DFT results

Within LDA, orthorhombic ordered Zr<sub>0.5</sub>Ti<sub>0.5</sub>Si [Cmmm] is found to have a mean atomic volume of 15.6 Å³ per atom.

γ′-Ni<sub>3</sub>Al was studied in PBEsol, where its ΔE<sub>f</sub> equals -0.45 eV/atom. Experiment gives it a formation enthalpy of -153.1 kJ/mol, or -0.3967 eV/atom (cubic, 298 K).

Within PBE, orthorhombic ordered Sn<sub>0.5</sub>Si<sub>0.5</sub>O<sub>2</sub> [Cmmm] (strained +3.6% in shear between [100] and [001]) is found to have a frequency of the lowest Γ-point optical mode (negative values denote imaginary frequencies) of 140.8 cm-1.

Within PBE, AsSb3 [Cm] (-1% biaxial strain in the (100) plane) is found to have a calculated band gap E<sub>g</sub> of 0.00 eV.

rhombohedral ScGa<sub>2</sub>AlO<sub>6</sub> [R3] ((0001)-plane biaxial strain: -3%) was studied in PBEsol, where its calculated band gap E<sub>g</sub> equals 4.55 eV.

monoclinic TaNbO<sub>5</sub> [Pm] was studied in LDA, where its mean atomic volume equals 13.4 Å³ per atom.

Within PW91, chalcopyrite CuGaTe<sub>2</sub> is found to have a mean atomic volume of 28.6 Å³ per atom.

Within rev-vdW-DF2, B2NSb [P-6m2] is found to have a ΔE<sub>f</sub> of 1.59 eV/atom.